Calculated properties

| Compound | Space group | Functional | Result |
|---|---|---|---|
| tetragonal Y2Rh3IrP4 | P-4m2 | r2SCAN | closest Rh–P contact distance 2.31 Å; closest Ir–P contact distance 2.44 Å; closest Y–P contact distance 3.07 Å |
| NaAlCrF6 | Imma | r2SCAN+U | closest Al–F contact distance 1.78 Å; closest Cr–F contact distance 1.94 Å; closest Na–F contact distance 2.60 Å |